{"formula": "Lu16NbV15O64", "sg": "I-4m2", "xc": "r²SCAN", "E_f [eV/atom]": -3.25}
{"formula": "KAg₂BiS₃", "sg": "P1̄", "xc": "r²SCAN+rVV10", "E_f [eV/atom]": -0.54}
{"formula": "Sc₃ZrO", "sg": "Cm", "xc": "r²SCAN+rVV10", "E_f [eV/atom]": -1.28}
{"formula": "CrTi₅Nb₁₈O₃₆", "sg": "P3", "xc": "r²SCAN+U", "E_f [eV/atom]": -2.79}